DFT results

PET-OMAD-S (machine-learned potential) run on HfTiS4 [Pc] finished: bulk modulus K = 78 GPa
PET-OMAD-S (machine-learned potential) run on SnPbSi2Ge4 [I-4] finished: bulk modulus K = 59 GPa
MACE-MPA-0 (machine-learned potential) run on MgAl7 [P-6m2] finished: bulk modulus K = 71 GPa
SevenNet-0 (machine-learned potential) run on Cu3Mg2CdP4 [P-42m] finished: bulk modulus K = 81 GPa